Computed values

Ru(0001), with a quarter layer of O in hcp hollows (2×2), etch step *Ru + *OH + HBr(g) → *Ru-Br + H2O(g) (HBr turning OH into H2O; once the site has reacted with 1 HBr), 1.01 nm² cell by r²SCAN+rVV10 (remark: other bonds change too; the reference surface relaxed to a lower form) → product-state length of the new Ru-Br bond 2.60 angstrom